formula  case  theory  remark  result
RP-structured Ba3Zr2O7  I4/mmm phase, (001) film, biaxial strain of 0%  r²SCAN+rVV10  not checked against measurements; functionals give different space groups  effective coordination number of Zr 6; largest Zr displacement magnitude u_max from ideal positions 0.04 Å; largest O displacement magnitude u_max from ideal positions 0.05 Å
wurtzite Al0.75Sc0.25N with Zn on 2.08% of the cation sites and Zr on 2.08% of the cation sites  stress-free, one quasi-random Al34Sc12ZrZnN48 cell  r²SCAN+rVV10  -  effective coordination number of Zr 4.0; mean bond length around Zr 2.072 Å; effective coordination number of N 3.8; mean bond length around N 1.935 Å
RP-structured Sr2ZrO4  P42/ncm phase, (001) film, biaxial strain of +2%  r²SCAN+rVV10  not checked against measurements  effective coordination number of Zr 6; largest Zr displacement magnitude u_max from ideal positions 0.00 Å; largest O displacement magnitude u_max from ideal positions 0.47 Å
polar orthorhombic (Pca21) ZrO2 with uncompensated vacancies on 1.56% of the O sites  (001) film at -2% biaxial strain, Zr32O63 cell  r²SCAN+rVV10  -  effective coordination number of Zr 6.7; mean bond length around Zr 2.129 Å; effective coordination number of O 3.4; mean bond length around O 2.127 Å
perovskite SrTiO3 with 1 Zr for Ti in 4 formula units  (001) film at +3% biaxial strain, space group P1  r²SCAN+rVV10  not checked against measurements; for one orientation of the dopants; its symmetry isn't settled  effective coordination number of Zr 5.9; largest Zr displacement magnitude u_max from ideal positions 0.11 Å; mean bond distance around Ti 1.934 Å; shortest Ti bond length 1.847 Å; effective coordination number of Ti 5.1; largest Ti displacement magnitude u_max from ideal positions 0.24 Å
antipolar orthorhombic (Pbca) HfO2 with Zr on 50% of the cation sites, with the dopants filling adjacent cation planes in turn, normal to the polar phase's a axis  Hf16Zr16O64 supercell, zero stress  r²SCAN+rVV10  -  effective coordination number of Zr 6.8; mean bond length around Zr 2.148 Å; effective coordination number of Hf 6.9; mean bond length around Hf 2.136 Å; effective coordination number of O 3.5; mean bond length around O 2.140 Å
Zr-substituted perovskite SrTiO3 (1 Zr on Ti sites per 4 formula units)  (001)-oriented film, in-plane lattice parameters fixed to those of LaNiO3, space group P4  r²SCAN+rVV10  not checked against measurements; for one orientation of the dopants  effective coordination number of Zr 5.9; largest Zr displacement magnitude u_max from ideal positions 0.05 Å; mean bond distance around Ti 1.918 Å; shortest Ti bond length 1.838 Å; effective coordination number of Ti 5.5; largest Ti displacement magnitude u_max from ideal positions 0.20 Å
P42/nmc tetragonal modification of ZrO2  in-plane cell vectors of the polar phase's (001) plane scaled by +1% biaxial strain, own orientation of lowest energy  r²SCAN+rVV10  -  effective coordination number of Zr 6.1; mean bond length around Zr 2.144 Å; effective coordination number of O 3.1; mean bond length around O 2.144 Å
perovskite superlattice with SrTiO3 and SrZrO3 layered parallel to the (110) plane  1/1 cation-layer sequence, zero stress, sp. gr. P21  r²SCAN+rVV10  not checked against measurements  effective coordination number of Zr 6; largest Zr displacement magnitude u_max from ideal positions 0.04 Å; mean bond distance around Ti 1.932 Å; shortest Ti bond length 1.815 Å; effective coordination number of Ti 5.2; largest Ti displacement magnitude u_max from ideal positions 0.20 Å
RP-structured Ba2ZrO4  I4/mmm phase, (001) film, biaxial strain of -2%  r²SCAN+rVV10  not checked against measurements  effective coordination number of Zr 5.9; largest Zr displacement magnitude u_max from ideal positions 0.00 Å; largest O displacement magnitude u_max from ideal positions 0.03 Å
BaZrO3 perovskite  I4/mcm phase, (001) film, biaxial strain of -3%  r²SCAN+rVV10  not checked against measurements  effective coordination number of Zr 5.9; largest Zr displacement magnitude u_max from ideal positions 0.00 Å; largest O displacement magnitude u_max from ideal positions 0.30 Å
zirconium-doped HfO2, monoclinic P21/c polymorph, 25% cation-site doping  fully relaxed Hf24Zr8O64 supercell, one special quasi-random structure  r²SCAN+rVV10  -  effective coordination number of Zr 6.7; mean bond length around Zr 2.138 Å; effective coordination number of Hf 6.7; mean bond length around Hf 2.127 Å; effective coordination number of O 3.4; mean bond length around O 2.131 Å
rutile-type TiO2 with 1 Zr substituted for Ti per 8 formula units  C2/m phase, (001) film, biaxial strain of 0%  r²SCAN+rVV10  not checked against measurements  effective coordination number of Zr 6; largest Zr displacement magnitude u_max from ideal positions 0.00 Å; largest O displacement magnitude u_max from ideal positions 0.13 Å
monoclinic P21/c ZrO2 with uncompensated V_O on 1.56% of the O sites  Zr32O63 supercell, zero stress  r²SCAN+rVV10  -  effective coordination number of Zr 6.6; mean bond length around Zr 2.141 Å; effective coordination number of O 3.4; mean bond length around O 2.141 Å
t-phase (P42/nmc) ZrO2 with an uncompensated O-vacancy concentration of 3.12% of O sites  Zr32O62 cell, energetically most favorable orientation of this phase when held to the polar phase's (001) plane at -2% equibiaxial strain  r²SCAN+rVV10  -  effective coordination number of Zr 6.7; mean bond length around Zr 2.149 Å; effective coordination number of O 3.4; mean bond length around O 2.149 Å
monoclinic (P21/c) ZrO2 with N on 3.12% of the anion sites and compensating vacancies on 1.56% of the O sites  clamped to the polar phase's (111) plane at -2% biaxial strain, in its own lowest orientation, Zr32O61N2 cell  r²SCAN+rVV10  the monoclinic phase is strongly distorted  effective coordination number of Zr 6.3; mean bond length around Zr 2.128 Å; effective coordination number of N 3.6; mean bond length around N 2.133 Å; effective coordination number of O 3.3; mean bond length around O 2.130 Å